| crystal | space group | case | theory | theoretical band gap [eV] | lab value |
|---|---|---|---|---|---|
| A15 Ti3Hg | Pm-3n | - | rSCAN | 0.00 | - |
| rhombohedral BaTiO3 | - | +2.4% biaxial strain in the (0001) plane | GW (G₀W₀@LDA) | 4.44 | unstrained BaTiO3 (tetragonal, P4mm): band gap 3.2 eV (approximate) |